## wurtzite-structured ZnO(0001) thin film with tungsten-terminated WN(0001) top and bottom electrodes shorted together, 8 cation planes thick, NiAs-type WN strained to fit the film, single domain
r2SCAN+rVV10 results
remark: not checked against measurements; an interface reacted
out-of-plane strain ε_zz in the middle of the film (vs. bulk at the same in-plane lattice constants): -0.4 %